{"compound": "surface reaction SiH2N(C(CH3)(NCH3))(CH3)(ads) → Me-amd(ads) + SiH2(ads) on NiSi2(111) (Si termination)", "system": "Me-amd: N,N'-dimethylacetamidinate", "method": "r2SCAN+rVV10//rev-vdW-DF2", "remark": "not checked against measurements", "ΔrE for separately adsorbed species [eV]": 0.06}
{"compound": "methylated amorphous SiO2 (a model of SiOCH), with 2.8 Si-CH3 and 1.4 OH per nm²", "system": "reaction O-[C3H9Si]* + Ru(EtCp)2 → O-Ru(EtCp)* + [C3H9Si]EtCp (Ru(EtCp)2 = bis(ethylcyclopentadienyl)ruthenium) at a full inhibitor layer of (diethylamino)trimethylsilane (bound by SiMe3(NEt2) + H* → SiC3H9* + C4H11N; 0.7 per nm²), 1.45 nm² cell", "method": "HSE06-D3(BJ)//r2SCAN+rVV10", "remark": "not checked against measurements; from a constrained structure, not a true saddle; one patch of a glass that a learned potential made; the slab may have a lower form", "transition-state energy referenced to the reactants at infinite separation [eV]": 3.84, "activation barrier relative to the adsorbed state [eV]": 4.75}
{"compound": "gas-phase dissociation SiHMeCl → SiHMe + Cl", "method": "r2SCAN-D4//ωB97X-D3(BJ)", "remark": "not checked against measurements", "BDE(0 K) [eV]": 4.09}
{"compound": "a-In–Ga–Zn–O with cation ratio In:Ga:Zn = 5:1:6", "system": "Zn atom (bonded to 4 O; 2.48 Å from the defect) at interstitial H (charge +1; as a hydroxyl; nearest metals Zn at 2.5 Å, In at 2.5 Å, Ga at 2.6 Å, Zn at 2.7 Å and Zn at 3.0 Å)", "method": "LAK on r2SCAN geometries", "remark": "such values missed their lab check; a learned potential made the glass; includes a lasting rearrangement of the glass", "QCC C_Q for Zn-67 [MHz]": 24.7}
{"compound": "tetragonal Ge3LaRu", "space_group": "I4mm", "system": "r2SCAN structure", "method": "r2SCAN with spin–orbit coupling + Boltzmann transport with a constant mean free path", "remark": "the same calculation in r2SCAN missed its lab check", "single-band carrier concentration at 295 K from the absolute value of the mean RH [×10²² cm⁻³]": 9.17, "carrier Hall mobility normalised to a mean free path of 1 nm at 295 K [cm2/V·s]": 0.368}
{"compound": "monoclinic hafnium oxide", "space_group": "P21/c", "system": "N_i–H_i, charge -1, spin 1/2, about C1 symmetry, nucleus: Hf with 7 O at 2.12 to 2.30 Å, 1 N at 2.21 Å and 1 H at 2.45 Å, 2.21 Å from the atom with the most spin", "method": "HSE06 hybrid DFT", "remark": "this charge is never the stable one", "atomic spin population (Voronoi partitioning) [electrons]": -0.011, "local s-channel spin population (PAW-sphere projection) [electrons]": -0.001, "p contribution to the site's PAW-sphere spin magnetisation [electrons]": -0.001, "atomic d spin population ρd (PAW sphere) [electrons]": -0.009}
{"compound": "tetragonal InLu2Pd2", "space_group": "P4/mbm", "system": "r2SCAN structure", "method": "LAK + Boltzmann transport with a constant mean free path", "remark": "not checked against measurements", "Δρ⊥/ρ0 (orbital, averaged over three axes, Bλ = 100 T·nm) [%]": 3.4, "Δρ⊥/ρ0 (orbital, averaged over three axes, Bλ = 1000 T·nm) [%]": 62, "orbital contribution to the longitudinal magnetoresistance at Bλ = 100 T nm, averaged over x, y and z [%]": 1.1, "orbital contribution to the longitudinal magnetoresistance at Bλ = 1000 T nm, averaged over x, y and z [%]": 13}
{"compound": "Si(100)-(2×1), with one H on each dimer atom", "system": "F atom (in C5H6F3O2; bonded to C; one of 3 alike) of reacted trifluoroacetylacetone (enol) (turned into C5H6F3O2 (with H from the slab, on Si)), coverage 0.85 per nm²", "method": "r2SCAN+rVV10", "remark": "other products may be lower", "bond distance R(F–C) [angstrom]": 1.35, "z coordinate relative to the highest non-hydrogen atom of the slab without adsorbate [angstrom]": 1.9}